## MoNi (Pm-3m), lattice parameters set to NiFe values
PW91 results
calculated band gap: 0.0 eV

## SnNi4Nb (F-43m)
DFT (r2SCAN) results
calculated band gap: 0.0 eV